DFT results

DFT (r2SCAN) predicts that AgSrZn (space group P-6m2) has an electric field gradient (EFG) V_zz at strontium nuclei of -2.35 ×10²¹ V/m², an electric field gradient asymmetry η at the strontium nucleus of 0.00, a magnitude of the Sr quadrupole coupling constant of 17.3 MHz, a highest ν_NQR(Sr) of 2.88 MHz, an electric field gradient (EFG) V_zz at silver nuclei of 8.81 ×10²¹ V/m² and an electric field gradient asymmetry η at the silver nucleus of 0.00.

r2SCAN+rVV10 gives Mn2PtS6 (space group C2/m) an electric field gradient (EFG) V_zz at manganese nuclei of 0.60 ×10²¹ V/m², an electric field gradient asymmetry η at the manganese nucleus of 0.17, a magnitude of the Mn quadrupole coupling constant of 4.79 MHz and a highest ν_NQR(Mn) of 1.43 MHz.